I41/amd LuVO4(100) on R-3m RbDyO2(0001) was studied in r2SCAN+rVV10, where its interfacial work of separation equals 0.48 J/m^2, its shortest nearest-neighbor distance across the interface equals 2.99 Å and its interfacial dipole energy equals 3.16 eV.